First-principles data

compound & space group & method & energy of formation [eV/atom] \\
\hline
Sn3AlIn2Au4 & P3m1, no. 156 & r2SCAN meta-GGA & -0.20 \\
Ca6Mg2In & P-3m1 & r2SCAN meta-GGA & -0.14 \\
SnYCsI6 & P312, no. 149 & r²SCAN+rVV10 & -1.27 \\
FeLaF6 & Fm-3m, no. 225 & r²SCAN+U & -3.48 \\